Computed values

Mn on Ti's site in rhombohedral BaTiO3 (space group R3m) was studied in DFT-HSE06, where its shortest Mn–O bond length, q = 0 equals 1.82 Å, its off-center displacement of Mn (charge state 0) equals 0.09 Å, its shortest Mn–O bond length, q = -1 equals 1.87 Å, its off-center displacement of Mn (charge state -1) equals 0.12 Å, its shortest Mn–O bond length, q = -2 equals 2.14 Å and its off-center displacement of Mn (charge state -2) equals 0.12 Å.